Simulation summary

Ca2NiPd2 (Immm, No. 71) by r2SCAN → color coordinate L* 77, CIELAB a* 3, CIE b* -1, chroma (C*_ab) 3
CeK3La2S6 (C2/m, No. 12) by r2SCAN+rVV10 → m_e* (⊥ ab) 1.0 m_e, electron mass parallel to the a-axis 1.2 m_e, electron effective mass along [010] 1.3 m_e
Cl6CuK2Li (P2_1/c, No. 14) by r2SCAN+rVV10 → formation energy -1.57 eV atom⁻¹
Al2CrS4 (I-4, No. 82) by r2SCAN shifted to the HSE06 gap → static refractive index n(0) 2.15, ε_∞ 4.61, refractive index at a wavelength of 589 nm 2.25, optical anisotropy Δn in the long-wavelength limit 0.058, birefringence at 589 nm 0.052, absorption threshold for vertical transitions at α = 1 μm⁻¹ 2.55 eV
CoInLa6 (C2/m, No. 12) by r2SCAN → In 5s PDOS per atom integrated over occupied states 1.2, occupied In 5s band center relative to the Fermi level -5.19 eV, In 5p PDOS per atom integrated over occupied states 2.2, occupied In 5p band center relative to the Fermi level -1.15 eV
C2H7CmO8S (P-1, No. 2) by r2SCAN+rVV10 → Cm 6d orbital occupancy per atom 1.1, centre of the filled Cm 6d band with respect to the valence band maximum -4.38 eV, Cm 5f orbital occupancy per atom 7.1, centre of the filled Cm 5f band with respect to the valence band maximum -0.60 eV, H 1s PDOS per atom integrated over occupied states 0.5, normalized first moment of the occupied H 1s projected density of states about the VBM -5.68 eV
BiLa4Se3 (I4/mmm, No. 139) by r2SCAN+rVV10 → shear elastic modulus 34.6 GPa, elastic modulus 88.8 GPa, Poisson ratio 0.28, crystal density 6.86 g/cm^3, K 68.1 GPa, universal anisotropy index A^U 2.7
Ba3Ta6Si4O26 (P-62m) by r2SCAN shifted to the HSE06 gap → static refractive index n(0) 1.91, ε_∞ 3.63, refractive index at a wavelength of 589 nm 1.95, optical anisotropy Δn in the long-wavelength limit 0.087, birefringence at 589 nm 0.100, Abbe number V_d 32
C8H7BaNO5 (P-1, No. 2) by r2SCAN+rVV10 → elastic stiffness constant C44 20.2 GPa, elastic stiffness constant C55 8.8 GPa, elastic stiffness constant C66 10.6 GPa, elastic stiffness constant C14 -0.9 GPa, elastic stiffness constant C15 0.9 GPa, elastic stiffness constant C16 -1.8 GPa
C30H24MnN4O8 (P-1, No. 2) by r2SCAN+rVV10 → m_e* (DOS) 6.1 m_e, effective density of states for electrons at T = 300 K 3.8e+20 per cm³, E(next same-spin CB) − E(lowest CB) 0.48 eV, spin splitting between the conduction band edges 0.04 eV, effective hole mass 42 m_e, m*_DOS,h 8.9 m_e
Ti6CrSn2 (P-62m) by r2SCAN + spin-orbit coupling → MCA constant 0.070 MJ/m³, magnetic anisotropy energy (MAE) 0.071 meV per magnetic atom
Au2O2Sr (I4_1/amd, No. 141) by r2SCAN → in-plane (ab) hole effective mass 0.81 m_e, hole effective mass along c 2.6 m_e
AuCu6Pd3 (P2_1/m, No. 11) by r2SCAN → D(E_F) 0.30 per eV per atom
AlAs2In (R3m, No. 160) by r2SCAN+rVV10 shifted to the HSE06 gap → calculated energy difference ΔE (absorption onset minus band gap) 0.10 eV, absorption threshold for vertical transitions at α = 10 μm⁻¹ 2.72 eV, α_dir(589 nm) 3.9 per μm, ideal solar conversion efficiency of a 0.5 micron thick PV cell without phonon-assisted absorption 29.0 %
YPd2Ga (Pnma) by r2SCAN → real permittivity ε′ at 633 nm -3.7, imaginary part of the dielectric function at 633 nm 19
AlLaNi2 (Pmmn, No. 59) by r2SCAN → incompressibility 83 GPa